GGA-PBEsol run on LuAlO3 perovskite finished: modulus of elasticity in shear = 121 GPa, Young's modulus (Y) = 304 GPa
DD-RSH-CAM with spin-orbit coupling run on wurtzite MgTe finished: calculated DD-RSH-CAM Eg(min. direct) − Eg(fundamental) = 0.00 eV
r²SCAN run on TiTa3Si2 (Cmmm), (111) surface plane finished: specific surface energy = 2.60 J/m²
r²SCAN run on Ti3Cr2Ge3 (P63/mcm), (11-22) surface finished: workfunction = 4.21 eV
r2SCAN+rVV10 run on Hf2O3Te (Pcca) finished: exfoliation energy (E_exf) = 23.4 meV Å⁻²
HSE06 with spin-orbit coupling where it matters, at 300 K run on Sr4GeSi3O8(OH)8 (P2), carriers: electrons finished: electron density-of-states effective mass (HSE06) = 0.47 mₑ
r²SCAN run on Ir2GeSb (P2_1/m), (013) surface plane finished: specific surface energy = 1.39 J/m²
r²SCAN run on Sr4H2O3 (R-3m) finished: mean atomic volume = 16.4 A^3/atom
r2SCAN+rVV10 run on LiSr4AgAs2Te2 (Pmmn) finished: density = 4.99 g/cm^3, formation energy with respect to competing phases = 13 meV atom⁻¹, cohesive energy per atom = 3.81 eV atom⁻¹
HSE run on orthorhombic antiperovskite Ca3AsN finished: calculated direct band gap = 1.70 eV, bandgap calculated with spin–orbit coupling (SOC) = 1.66 eV
r2SCAN+rVV10 run on KBaBi(BO3)2 (R-3m) finished: magnetic moment per atom = 0.00 μB per atom
r²SCAN run on Mn3N (P6_322), (20-21) surface plane finished: specific surface energy = 1.63 J/m²